In₂MgN₄Sn (Pmn2₁) by derived from HSE06 and from an estimate of the branch point (r²SCAN) -> shifted charge neutrality level (CNL) relative to the CBM 0.45 eV
O₃Te (R32) by derived from HSE06 and from an estimate of the branch point (r²SCAN+rVV10) -> shifted charge neutrality level (CNL) relative to the CBM 1.170 eV
BiMgCdInO6 (R3) by derived from HSE06 and from an estimate of the branch point (r²SCAN) -> shifted charge neutrality level (CNL) relative to the CBM 1.240 eV
Cd₉O₂S₇ (P4̄m2) by derived from HSE06 and from an estimate of the branch point (r²SCAN+rVV10) -> shifted charge neutrality level (CNL) relative to the CBM 0.44 eV
Mg₂S₂SeZn (Cmc2₁) by derived from HSE06 and from an estimate of the branch point (r²SCAN) -> shifted charge neutrality level (CNL) relative to the CBM -1.560 eV